Calculated properties

SnGe2O6 in C2 | DFT (r2SCAN) | Hill-averaged shear modulus G_H: 16.17 GPa | VRH-averaged elastic modulus E: 41.46 GPa | Hill-averaged Poisson ratio: 0.282 | polycrystalline longitudinal sound velocity: 3.434 km s⁻¹ | transverse elastic wave velocity in the polycrystal: 1.893 km s⁻¹ | elastic-constant Debye temperature T_D: 256.3 K
Ga7AlSb2PAs5 in #6 | PET-MAD-S 1.6 (machine-learned potential) | Hill-averaged shear modulus G_H: 38.15 GPa | VRH-averaged elastic modulus E: 94.86 GPa | Γ-point frequency of the computational cell's topmost phonon branch: 349.3 cm-1 | energy of mixing ΔE_mix (reference states: Ga7AlP3As5 and Ga7AlSb3As5, both in space group Pm): 13.41 meV per atom
Mg2ZnCd5O8 in #8 | MACE-MPA-0 (machine-learned potential) | Hill-averaged shear modulus G_H: 26.30 GPa | VRH-averaged elastic modulus E: 72.47 GPa | Γ-point frequency of the computational cell's topmost phonon branch: 497.2 cm-1 | energy of mixing ΔE_mix (reference states: MgZn3O4 and MgCd3O4, both in space group Cmc21): 5.323 meV per atom | Hill-averaged Poisson ratio: 0.378 | polycrystalline longitudinal sound velocity: 4.912 km s⁻¹
Hg4Zn2S3Te3 in #6 | Stillinger-Weber (force field) | Hill-averaged shear modulus G_H: 19.80 GPa | VRH-averaged elastic modulus E: 53.61 GPa | Γ-point frequency of the computational cell's topmost phonon branch: 408.3 cm-1
ordered Mg0.8Cd0.2O in #71 | MACE-MPA-0 (machine-learned potential) | Hill-averaged shear modulus G_H: 86.22 GPa | VRH-averaged elastic modulus E: 215.2 GPa | Hill-averaged Poisson ratio: 0.248 | polycrystalline longitudinal sound velocity: 7.508 km s⁻¹ | transverse elastic wave velocity in the polycrystal: 4.345 km s⁻¹ | elastic-constant Debye temperature T_D: 655.1 K
Hf2Sn2S5Se2Te in #1 | PET-MAD-S 1.6 (machine-learned potential) | Hill-averaged shear modulus G_H: 23.49 GPa | VRH-averaged elastic modulus E: 59.06 GPa | Γ-point frequency of the computational cell's topmost phonon branch: 312.8 cm-1 | energy of mixing ΔE_mix (reference states: Sn4S5Se2Te and Hf4S5Se2Te, both in space group Cm): 31.99 meV per atom
VNbO4 in #44 | MACE-MPA-0 (machine-learned potential) | Hill-averaged shear modulus G_H: 19.82 GPa | VRH-averaged elastic modulus E: 56.29 GPa | Hill-averaged Poisson ratio: 0.420 | polycrystalline longitudinal sound velocity: 6.878 km s⁻¹ | transverse elastic wave velocity in the polycrystal: 2.557 km s⁻¹ | elastic-constant Debye temperature T_D: 324.0 K
In5NP3As in Imm2 | PET-OMat-S (machine-learned potential) | Hill-averaged shear modulus G_H: 32.26 GPa | VRH-averaged elastic modulus E: 82.62 GPa | Hill-averaged Poisson ratio: 0.281 | calculated Vickers hardness (empirical relation): 4.871 GPa | polycrystalline longitudinal sound velocity: 4.551 km s⁻¹ | transverse elastic wave velocity in the polycrystal: 2.512 km s⁻¹
LuYB8 in Pmc21 | MACE-MPA-0 (machine-learned potential) | Hill-averaged shear modulus G_H: 122.8 GPa | VRH-averaged elastic modulus E: 303.0 GPa | Γ-point frequency of the computational cell's topmost phonon branch: 1230 cm-1
Ga6As2SbP3 in #8 | MACE-MPA-0+D3(BJ) (machine-learned potential) | Hill-averaged shear modulus G_H: 36.25 GPa | VRH-averaged elastic modulus E: 93.83 GPa | Γ-point frequency of the computational cell's topmost phonon branch: 355.6 cm-1 | energy of mixing ΔE_mix (reference states: Ga3AsSb2 and Ga3AsP2, both in space group Cmc21): 19.05 meV per atom
Ir2PdNiGe4 in Pm | MACE-MPA-0 (machine-learned potential) | Hill-averaged shear modulus G_H: 56.46 GPa | VRH-averaged elastic modulus E: 150.2 GPa | Γ-point frequency of the computational cell's topmost phonon branch: 243.7 cm-1 | Hill-averaged Poisson ratio: 0.330 | polycrystalline longitudinal sound velocity: 4.446 km s⁻¹ | transverse elastic wave velocity in the polycrystal: 2.240 km s⁻¹
Hf2TaC3 in #12 | PET-OMAD-S (machine-learned potential) | Hill-averaged shear modulus G_H: 173.6 GPa | VRH-averaged elastic modulus E: 425.2 GPa
Ge2S3Se in R-3m | DFT (r2SCAN) | Hill-averaged shear modulus G_H: 34.60 GPa | VRH-averaged elastic modulus E: 86.36 GPa | stiffness matrix element C11: 107.2 GPa | stiffness matrix element C12: 33.43 GPa | stiffness matrix element C13: 26.33 GPa | stiffness matrix element C33: 128.0 GPa
TiGe2O6 in C2 | rigid-ion Morse (force field) | Hill-averaged shear modulus G_H: 19.19 GPa | VRH-averaged elastic modulus E: 25.56 GPa | Γ-point frequency of the computational cell's topmost phonon branch: 1036 cm-1 | energy of mixing ΔE_mix (reference states: GeO2 and TiO2, both in space group P3221): 1.123 meV per atom | Hill-averaged Poisson ratio: -0.334 | polycrystalline longitudinal sound velocity: 3.184 km s⁻¹
ordered HgS0.5Se0.5 in #156 | PET-OMAD-S (machine-learned potential) | Hill-averaged shear modulus G_H: 13.66 GPa | VRH-averaged elastic modulus E: 37.76 GPa | stiffness matrix element C11: 71.87 GPa | stiffness matrix element C12: 47.49 GPa | stiffness matrix element C13: 39.45 GPa | stiffness matrix element C33: 85.41 GPa
Bi2InSbS6 in #8 | PET-OMat-S+D3(BJ) (machine-learned potential) | Hill-averaged shear modulus G_H: 16.84 GPa | VRH-averaged elastic modulus E: 42.65 GPa | Γ-point frequency of the computational cell's topmost phonon branch: 320.2 cm-1 | Hill-averaged Poisson ratio: 0.266